Calculated properties

Crystal; Case; Theory; Remark; Vertical emission energy if radiative (electron capture at charge +2) [eV]; Vertical photoionization energy (electron release from charge +1) [eV]
monoclinic hafnia; N_O-N_O associate, on O bonded to 3 Hf at 2.08 Å on average and O bonded to 3 Hf at 2.08 Å on average, magnetization 2 μB per cell at charge +2 and 1 μB per cell at charge +1; HISS; "the spin is unsure; such values missed their lab check"; 2.14; 4.89